First-principles data

Formula; Space group; Method; Static permittivity
MgCd4S2Se3; R3m; r2SCAN; 9.0
BaSr3Mg2As4; #8; r2SCAN; 14.6